We ran DFT-LDA on the neutral Vac(P) defect in orthorhombic TiPN3 [Amm2] (30-atom simulation cell, with respect to the elemental phases) (remark: doubtful: it includes the strain energy of another functional's geometry) and found that its formation energy is 5.28 eV.
When a neutral As-on-B antisite (site 9 of 9) in B12P6As3BiSb2 [Pm] (24-atom cell, from the pure elements) is calculated with DFT (r2SCAN) (remark: doubtful: the cell, or its vacuum, may be too small for this result), the formation energy is 3.30 eV.
We ran MACE-MPA-0 (machine-learned potential) on the neutral Vac(Se) defect (next to 2 Sc and 2 Zr) in orthorhombic Sc2ZrAs2Se2 [Pmmm] (28-atom simulation cell, with respect to the elemental phases) and found that its formation energy is 2.49 eV.
When a neutral Cd-on-Ag antisite in MgAg2Cd [Fm-3m] (32-atom cell, from the pure elements) is calculated with RPBE (remark: doubtful: it includes the strain energy of another functional's geometry), the formation energy is 0.35 eV.
We ran MACE-MPA-0+D3(BJ) (machine-learned potential) on a neutral Ga vacancy in InGaZnO4 [R3m] (28-atom cell, from the pure elements) and found that its formation energy is 8.42 eV.
When the neutral Vac(N) defect in tetragonal LiSrN [P42/mmc] (24-atom simulation cell, with respect to the elemental phases) is calculated with PBE+D3 (remark: doubtful: it includes the strain energy of another functional's geometry), the formation energy is 2.55 eV.
When the neutral Cu(i) defect in trigonal PbSi5C6 [P3m1] (36-atom simulation cell, with respect to the elemental phases) is calculated with DFT (PBEsol), the formation energy is 4.39 eV.
When the neutral Vac(P) defect (7-fold site) in monoclinic Mn3P2 (manganese(II) phosphide) [C2/m] (P-rich limit, 30-atom supercell) is calculated with DFT (PBE), the formation energy is 2.68 eV.
When the neutral Vac(Al) defect in trigonal Ga2AlSb3 [P3m1] (24-atom simulation cell, with respect to the elemental phases) is calculated with DFT (r2SCAN) (remark: doubtful: it includes the strain energy of another functional's geometry), the formation energy is 2.69 eV.
When a neutral Nb vacancy in Zr2NbMoN4 [Pmm2] (32-atom cell, from the pure elements) is calculated with PET-MAD-S 1.6 (machine-learned potential), the formation energy is 0.48 eV.
We ran DFT-LDA on the neutral In(Al) defect in rhombohedral In2GaAlO6 [R3] (40-atom simulation cell, with respect to the elemental phases) (remark: doubtful: it includes the strain energy of another functional's geometry) and found that its formation energy is 3.62 eV.
We ran DFT (PBE) on the neutral Vac(Ba) defect in tetragonal BaMn2As2 (barium manganese arsenide) [I4/mmm] (25-atom simulation cell, with respect to the elemental phases) (remark: doubtful: it includes the strain energy of another functional's geometry) and found that its formation energy is 2.74 eV.
When the neutral Vac(Zr) defect (8-fold site) in hexagonal Zr5Bi3As [P63/mcm] (36-atom simulation cell, with respect to the elemental phases) is calculated with PET-MAD-S 1.6 (machine-learned potential), the formation energy is 0.93 eV.
We ran DFT-LDA on the neutral Vac(Ge) defect (next to 1 Ge and 3 Si) in trigonal Ge2Si [P3m1] (Ge-rich limit, 24-atom supercell) (remark: doubtful: it includes the strain energy of another functional's geometry) and found that its formation energy is 2.63 eV.
When the neutral Vac(As) defect (site 1 of 2) in rhombohedral In4NPAs2 [R3m] (32-atom simulation cell, with respect to the elemental phases) is calculated with MACE-MPA-0 (machine-learned potential), the formation energy is 1.40 eV.
When the neutral S(i) defect in trigonal TiS2 (titanium disulfide) [P-3m1] (S-rich limit, 27-atom supercell) is calculated with SevenNet-l3i5 (machine-learned potential) (remark: doubtful: it includes the strain energy of another functional's geometry), the formation energy is 2.54 eV.
When the neutral Vac(C) defect (4-fold site) in rhombohedral WSiC2 [R3m] (28-atom simulation cell, with respect to the elemental phases) is calculated with DFT (PBEsol), the formation energy is 0.26 eV.
We ran DFT (PBEsol) on the neutral Vac(Pt) defect in orthorhombic Re2RuPtSi2 [Pmn21] (24-atom simulation cell, with respect to the elemental phases) and found that its formation energy is 1.59 eV.
We ran DFT (PBE) on the neutral Vac(W) defect in rhombohedral WTeO6 [R-3] (biaxially strained by +1% in the (0001) plane (ordered-cell indices), supercell of 32 atoms, chemical potentials of the pure elements) and found that its formation energy is 17.26 eV.
We ran PET-MAD-S 1.6 (machine-learned potential) on a neutral Sn-on-Ge antisite in Sn2CGe [P-4m2] (32-atom cell, from the pure elements) and found that its formation energy is 0.70 eV.
When the neutral Al(i) defect in monoclinic GaAl5N6 [Cm] (24-atom simulation cell, with respect to the elemental phases) is calculated with SCAN (remark: doubtful: it includes the strain energy of another functional's geometry), the formation energy is 7.01 eV.
When the neutral Vac(Ir) defect in cubic SrIr2 [Fd-3m] (Sr-rich limit, 24-atom supercell) is calculated with DFT (r2SCAN), the formation energy is 0.62 eV.
When the neutral Vac(S) defect in wurtzite cadmium sulfide (S-rich limit, 36-atom supercell) is calculated with DFT (PBEsol), the formation energy is 2.82 eV.
We ran MACE-MPA-0 (machine-learned potential) on the neutral As(Ga) defect (next to 4 P) in orthorhombic Ga2AlP2As [Imm2] (30-atom simulation cell, with respect to the elemental phases) and found that its formation energy is 1.96 eV.
When a neutral H interstitial in w-BN [P63mc] (36-atom cell, B-rich) is calculated with DFT (PBEsol), the formation energy is 5.26 eV.
When the neutral Vac(Ti) defect in tetragonal TiN (titanium nitride) [I4/mmm] ((001) biaxial strain ε = +3.6%, 32-atom cell, Ti-rich limit) is calculated with PET-OMat-S (machine-learned potential), the formation energy is 3.55 eV.
When a neutral Al vacancy (site 6 of 6) in RuRhAl2 [Pm] (24-atom cell, from the pure elements) is calculated with PET-MAD-S 1.6 (machine-learned potential), the formation energy is 4.19 eV.
We ran DFT (PBE) on the neutral Vac(O) defect (site 1 of 8) in triclinic Hf3ZrO8 [P1] (36-atom simulation cell, with respect to the elemental phases) (remark: doubtful: it includes the strain energy of another functional's geometry) and found that its formation energy is 6.36 eV.
When the neutral F(i) defect in rock-salt lead selenide (Se-rich limit, 32-atom supercell) is calculated with DFT (PBE), the formation energy is -1.73 eV.
We ran revPBE on the neutral Vac(In) defect (next to 3 As and 1 Sb) in trigonal In2GaAs2Sb [P3m1] (24-atom simulation cell, with respect to the elemental phases) (remark: doubtful: it includes the strain energy of another functional's geometry) and found that its formation energy is 1.83 eV.
We ran DFT (PBEsol) on the neutral Vac(Co) defect in cubic CoSbS (cobalt antimony sulfide) [P213] (24-atom simulation cell, with respect to the elemental phases) and found that its formation energy is 2.39 eV.
We ran DFT (PBEsol) on the neutral Se(S) defect (site 2 of 4) in monoclinic Mg2Zn3S4Se [Cm] (30-atom simulation cell, with respect to the elemental phases) and found that its formation energy is 0.27 eV.